Simulation summary

PBE+D3(BJ) predicts that InSbSeTe2 (R3m) has a cell volume per atom of 29.0 A^3/atom.